First-principles data

LiMnPO4 [Cmcm], neutral P vacancy, 28-atom cell | DFT-r2SCAN (remark: not the ground state) | average displacement of first-nearest-neighbor atoms away from the defect site: 0.390 Å | maximum atomic displacement in the host lattice: 1.548 Å
CeMnNi4 [F-43m], Y substituting for Ce, 1 in 4 | DFT-PBEsol | energy of substitution: -0.11 eV
K2BaCd2Te4(010) [C2/m], 4.6 Å film | HISS | E_vac − E_VBM: 5.20 eV
Ca3RhIn3Ge2 [P-62m] | MACE-MPA-0 (machine-learned potential) | formation energy per atom: -0.58 eV/atom
In2Si2O7 [C2/m], Pd substituting for In, 1 in 6 | DFT-r2SCAN | net magnetic moment of the simulation cell (spin only): 1 Bohr magnetons | maximum spin magnetic moment on a single atom: 0.648 Bohr magnetons
Mg4Zr4ZnCd [Cmmm] | MACE-MPA-0 (machine-learned potential) | compression modulus: 62 GPa
Ga3NP2 [R3] | DFT-r2SCAN | a-axis lattice constant: 6.269 Å | unit cell dimension c: 17.93 Å
AlFe9Si6 [P1], middle pair | DFT-r2SCAN | minimum Al–Al separation: 3.050 Å
titanium orthosilicate [P2_1/c] | LAK (remark: doubtful: it includes the strain energy of another functional's geometry) | formation energy per atom: -3.04 eV/atom
MoSTe [P-6m2], neutral S vacancy, 54-atom cell | DFT-r2SCAN (remark: doubtful: the moment doesn't fit the electron count, so bands are partly filled on this k-mesh) | net magnetic moment of the simulation cell (spin only): 3.508 Bohr magnetons | maximum spin magnetic moment on a single atom: 0.799 Bohr magnetons
MoCo2Al(110) [P4/mmm], 7.6 Å film | MS1 | mean density of states in a window of roughly ±0.2 eV centred on EF: 0.849 states/eV per atom
NaLiScSbS4 [P2/m] | DFT-PBEsol | compression modulus: 52 GPa
Sc3RhGaAl2Sn2, film with its surfaces parallel to the (010) planes, about 12 Å thick ({10-10} on the underlying hexagonal axes), with Zr for the outermost Sc | DFT-PBEsol | average nearest-neighbor distance: 2.660 Å | thickness d from the bottommost to the topmost atom: 10.41 Å | substituent–host nearest-neighbor distance in the film: 2.590 Å
Ba2VO4(001) [I4/mmm], 13.3 Å film | DFT (LDA) | total magnetic moment per atom: 0.10 Bohr magnetons per atom
Ca2AgIn(110) [Fm-3m], 5.3 Å film | DFT-r2SCAN | workfunction: 3.03 eV
Ti3AlP [Cmcm] | DFT (LDA) (remark: doubtful: it includes the strain energy of another functional's geometry) | formation energy per atom: -0.62 eV/atom